With rev-vdW-DF2, we obtain for the reaction Al(CH3)3* → Al(CH3)2* + CH3* on Al-terminated RuAl(100) precovered with 3.1 (Cp) per nm² (1.61 nm² cell) (remark: the barrier may be far too high, as the path may not begin at the reactant's lowest pose) a length of the breaking Al-C bond in the transition state of 3.65 Å, a magnitude of the TS imaginary frequency with the slab atoms held fixed of 84 cm^-1 and a ZPE correction to E_a,fwd of 0.04 eV.
Calculations on formation of adsorbed CH3CH(CH3)CH3 from Al(CH3CH(CH2)CH3)* and H*, leaving Al*, on the Al-terminated Ni2Al3(10-11) facet with rev-vdW-DF2 yield a length of the breaking Al-C bond in the transition state of 2.25 Å, a length of the forming C-H bond in the transition state of 1.50 Å, a magnitude of the TS imaginary frequency with the slab atoms held fixed of 1284 cm^-1 and a ZPE correction to E_a,fwd of -0.02 eV.
Calculations on the reaction Al(CH3)2Cl2* + Cu* → Al(CH3)Cl2* + Cu(CH3)* on Al/Cu-terminated η2-CuAl(001) (axes b < c < a) with rev-vdW-DF2 (remark: the saddle is only one stage's, and another may be higher; DFT didn't follow the whole path) yield a length of the breaking Al-C bond in the transition state of 2.26 Å, a length of the forming C-Cu bond in the transition state of 2.03 Å, a magnitude of the TS imaginary frequency with the slab atoms held fixed of 48 cm^-1, a net Bader charge of the adsorbate at the transition state of -1.37 e and a ZPE correction to E_a,fwd of -0.01 eV.